Simulation summary

[TASK] a regular Ge-Ge bond near the interface of GeO2 on Ge(001) (model 2), 0.0 Å into the Ge from interface 1, at a site bonded to 3 Ge + 1 O (remark: one site in one model; shallow levels aren't counted): single stable charge state over the full range of EF in the Ge gap = 0.00 e
[HSE06 hybrid DFT] zincite (zinc oxide), point defect C_O, charge +3, 1 unpaired electron, C relaxed off the site, like an interstitial beside a vacancy: shortest C–O distance among the neighbors of C and of its initial site = 1.21 angstrom, shortest C–Zn distance among the neighbors of C and of its initial site = 2.03 angstrom, 2nd shortest C–Zn distance, counting neighbors of C and of its unrelaxed position = 2.26 angstrom, 3rd shortest C–Zn distance, counting neighbors of C and of its unrelaxed position = 2.89 angstrom, interatomic distance between C and the 4th nearest of the zinc atoms neighboring it or its starting position = 3.74 angstrom